DFT results

[HSE06 hybrid DFT] ZnRh2O4 (Fd-3m): calculated lowest direct bandgap = 2.922 eV [expt.: optical gap 2.1 eV (absorption onset, p-type)]
[DFT (PBEsol)] Ge2LaPd2 (I4/mmm, tetragonal): D_calc = 8.710 g/cm^3, average nearest-neighbor distance = 2.666 Å, a = 4.337 Å, lattice parameter c = 10.08 Å, mean distance between the palladium site and the 4 closest atoms = 2.514 Å [expt.: a = 4.338, c = 10.063 Å (CeAl2Ga2 type)]
[B3LYP] HfSSe3Sn (P3m1, trigonal), under 1.5 GPa: calculated VBM–CBM gap = 1.29 eV
[r2SCAN meta-GGA] ordered PbS0.875Se0.125 (P2/m, monoclinic), -1.5% biaxial strain parallel to (001): longest S–X distance (X = first-shell neighbor) = 3.002 Å, strain along the (001) plane normal = 1.533 %
[PET-OMAD-S (machine-learned potential)] C3Nb2Ta (Immm, orthorhombic), +2% biaxial (001) strain at constant perpendicular cell length: E_strained − E_unstrained = 17.51 meV per atom, mean in-plane normal stress in the tension-positive convention = 12.17 GPa
[MACE-MPA-0 (machine-learned potential)] ordered Zn0.5Hg0.5S0.5Se0.5 (R3m, rhombohedral), in the unit cell of CdHgSSe: lowest optical phonon frequency at Γ (imaginary shown as negative) = 37.14 1/cm
[DFT (PBEsol)] CO4Sn (C2/m, monoclinic): a = 9.864 Å, lattice constant b = 5.305 Å, lattice parameter c = 6.804 Å, D_calc = 4.075 g/cm^3, average nearest-neighbor distance = 1.516 Å, β (conventional cell) = 116.9 deg
[r2SCAN meta-GGA] Al4Ni3 (C2/m, monoclinic), uniaxial [001] strain of +1%: calculated VBM–CBM gap = 0.00 eV
[DFT-LDA] ordered Ge0.5Si3Sn0.5C3 (R3m, rhombohedral), uniaxial [11-20] strain of +2%: density of states within about 0.4 eV of the Fermi energy = 0.118 states/eV per atom
[GW (G0W0@PBE)] C (carbon) (R-3, rhombohedral): calculated lowest direct bandgap = 6.026 eV [expt.: C (diamond, Fd-3m): smallest direct gap 7.3 eV (298 K)]
[SevenNet-0 (machine-learned potential)] C2SiZr (P3m1, trigonal): bulk modulus B0 = 183 GPa
[PET-OMAD-S+D3(BJ) (machine-learned potential)] Al4Te2SeS (Cm): formation energy per atom = -0.46 eV/atom